In experiments on CuSbS2 (Pnma), the band gap is 1.5 eV. hybrid DFT (HSE06) gives CuSbS2 (Pnma) a theoretical energy gap of 1.58 eV.
DD-r2SCANH with spin-orbit coupling gives In2SeS2 (Cc, No. 9) a theoretical energy gap of 1.98 eV.